DFT results

NaK2I3 (space group P-3m1) by PET-OMat-S (machine-learned potential) => min. optical phonon freq. at Γ (imag. as negative) 37.68 cm-1
Ga3Al3TeSe2S3 (space group P31m), (0001) biaxial strain, ε = -1% by PET-OMat-S+D3(BJ) (machine-learned potential) => min. optical phonon freq. at Γ (imag. as negative) 61.68 cm-1
ordered Zn0.75Cd0.25Te (space group Amm2) by r²SCAN => min. optical phonon freq. at Γ (imag. as negative) 10.60 cm-1
Sr2TeI2 (space group P-3m1) by PET-MAD-S 1.6+D3(BJ) (machine-learned potential) => min. optical phonon freq. at Γ (imag. as negative) 46.21 cm-1